Formula & Space group & System & Functional & Remark & Result \\
\hline
AlNiRh & P3m1, no. 156 & - & LDA & - & density of states within about 0.2 eV of the Fermi energy 1.126 states/eV per atom; highest spin magnetic moment among all atomic sites 0.000 Bohr magnetons \\
Mn3Ni5 & Cmmm & +2% uniaxial strain along [010], other dimensions held & PBEsol & - & density of states within about 0.2 eV of the Fermi energy 0.809 states/eV per atom; spin polarization ratio near the Fermi energy 15.13 %; highest spin magnetic moment among all atomic sites 3.332 Bohr magnetons; strain energy per atom 3.206 meV atom⁻¹; σ$_{uniaxial}$ (tensile > 0) 4.826 GPa \\
PdCo$_{2}$ & P$\bar{3}$m1, no. 164 & - & PBEsol & - & density of states within about 0.2 eV of the Fermi energy 0.843 states/eV per atom; average Fermi velocity 3.817 10⁵ m/s; spin polarization ratio near the Fermi energy -60.22 %; highest spin magnetic moment among all atomic sites 1.751 Bohr magnetons \\
CuSc$_{3}$O & Cmcm, no. 63 & external pressure of 4.5 GPa & PBEsol & - & density of states within about 0.2 eV of the Fermi energy 0.848 states/eV per atom \\
Pd$_{5}$Ir$_{3}$ & P4/mmm, no. 123 & - & PBEsol & - & density of states within about 0.2 eV of the Fermi energy 1.586 states/eV per atom \\
SnInNi & P4mm, no. 99 & external pressure of 4 GPa & PBEsol & doubtful & density of states within about 0.2 eV of the Fermi energy 0.376 states/eV per atom \\
Bi$_{2}$SnCd & Fm$\bar{3}$m, no. 225 & - & HSEsol & - & density of states within about 0.2 eV of the Fermi energy 0.504 states/eV per atom; average Fermi velocity 9.707 10⁵ m/s \\
Mo$_{2}$ZrSe$_{4}$Te$_{2}$ & Cm, no. 8 & - & LDA & - & density of states within about 0.2 eV of the Fermi energy 0.524 states/eV per atom \\
SrPtGa2Si & I4mm & - & PBEsol & - & density of states within about 0.2 eV of the Fermi energy 0.396 states/eV per atom \\
In$_{4}$AgLiSr$_{2}$Si$_{2}$ & Amm2, no. 38 & - & r2SCAN & - & density of states within about 0.2 eV of the Fermi energy 0.196 states/eV per atom \\
Al$_{4}$AuNiSr$_{2}$ & Amm2, no. 38 & under biaxial strain of -3% in the (001) plane, other dimensions fixed & PBEsol & - & density of states within about 0.2 eV of the Fermi energy 0.478 states/eV per atom; mean in-plane stress (negative in compression) -5.953 GPa \\
HgSn$_{2}$PbS$_{4}$ & P2/m, no. 10 & - & HSE06 & - & density of states within about 0.2 eV of the Fermi energy 0.076 states/eV per atom \\
WNb$_{2}$Hf$_{2}$C$_{5}$ & R3m, no. 160 & - & HSE12s & - & density of states within about 0.2 eV of the Fermi energy 0.208 states/eV per atom \\
Co$_{3}$Zr$_{2}$Y & P4/mmm, no. 123 & - & MS2 & doubtful & density of states within about 0.2 eV of the Fermi energy 0.457 states/eV per atom; highest spin magnetic moment among all atomic sites 1.242 Bohr magnetons \\
Bi$_{2}$NiSc & P4/nmm, no. 129 & external pressure of 0.5 GPa & r2SCAN & - & density of states within about 0.2 eV of the Fermi energy 0.586 states/eV per atom \\
Hg$_{3}$MnSe$_{4}$ & P$\bar{4}$3m, no. 215 & biaxial ε$_{∥}$ = +1%, (111) plane & AM05+SOC & - & density of states within about 0.2 eV of the Fermi energy 0.051 states/eV per atom; highest spin magnetic moment among all atomic sites 4.140 Bohr magnetons; largest single-atom μ$_{orb}$ (magnitude) 0.013 Bohr magnetons \\
Cu$_{8}$W & I4/mmm, no. 139 & - & PBEsol & - & density of states within about 0.2 eV of the Fermi energy 0.459 states/eV per atom \\
Pt$_{3}$V$_{2}$ & Immm, no. 71 & under biaxial strain of +3% in the (100) plane, other dimensions fixed & r2SCAN & - & density of states within about 0.2 eV of the Fermi energy 0.821 states/eV per atom; strain energy per atom 45.86 meV atom⁻¹; mean in-plane stress (negative in compression) 15.85 GPa \\
MnB & Cmcm, no. 63 & biaxial ε$_{∥}$ = -1.6%, (010) plane & HISS & - & density of states within about 0.2 eV of the Fermi energy 0.225 states/eV per atom; spin polarization ratio near the Fermi energy -10.37 %; highest spin magnetic moment among all atomic sites 2.806 Bohr magnetons \\
CoCr & R$\bar{3}$m, no. 166 & - & mBEEF & - & density of states within about 0.2 eV of the Fermi energy 1.167 states/eV per atom; average Fermi velocity 3.658 10⁵ m/s; total energy with respect to the P4/mmm structure 158.0 meV atom⁻¹ \\
Pd$_{4}$TiSc$_{3}$ & I4/mmm, no. 139 & under biaxial strain of +2% in the (001) plane, other dimensions fixed & r2SCAN & - & density of states within about 0.2 eV of the Fermi energy 0.854 states/eV per atom; strain energy per atom 11.05 meV atom⁻¹; mean in-plane stress (negative in compression) 5.186 GPa \\
Al$_{4}$Co$_{2}$Mn & R$\bar{3}$m, no. 166 & - & LDA & - & density of states within about 0.2 eV of the Fermi energy 0.451 states/eV per atom; spin polarization ratio near the Fermi energy -16.18 %; highest spin magnetic moment among all atomic sites 2.561 Bohr magnetons; magnetocrystalline anisotropy K per atom (K > 0 for an easy axis) 0.005 meV atom⁻¹; K$_{MCA}$ (> 0 for an easy axis) 0.065 MJ/m³; atomic orbital magnetic moment (most magnetic element) 0.022 Bohr magnetons \\
Sr2Pd2Ag & Immm & - & PBEsol & - & density of states within about 0.2 eV of the Fermi energy 0.336 states/eV per atom; polycrystalline shear modulus in the Voigt-Reuss-Hill approximation 24.35 GPa; aggregate Young's modulus Y (VRH) 64.67 GPa; Hill-averaged Poisson ratio 0.328; longitudinal wave speed c$_{L}$ in a polycrystal 3.691 km/s; polycrystalline transverse sound velocity 1.868 km/s \\
Ta$_{4}$B$_{3}$P & R$\bar{3}$m, no. 166 & - & HSE06 & - & density of states within about 0.2 eV of the Fermi energy 0.171 states/eV per atom \\